Simulation summary

LAK run on interstitial fluorine in an amorphous HfO2 stack between TiN(001) electrodes, 2.2 Å inside the electrode from interface 1, 8.6×10¹³ per cm² (remark: one site in one model; the defect moves or rebonds away from this site; only metastable here; not checked against measurements) finished: defect formation energy at the electrode Fermi level, referenced to F2 molecules = 1.78 eV
DFT (r2SCAN) run on N interstitial in a stack of amorphous Ta2O5 between two TiN(001) electrodes with 5.2 more O per nm², 0.8 Å from the electrode's outer plane at interface 1, 8.6×10¹³ per cm² (remark: one site in one model; not checked against measurements) finished: defect formation energy at the electrode Fermi level, referenced to N2 molecules = 1.92 eV